Calculated properties

DFT (r2SCAN) gives KO₂Y (P6₃/mmc) (pressurized to 1.5 GPa) an average volume per atom of 18.4 A^3/atom.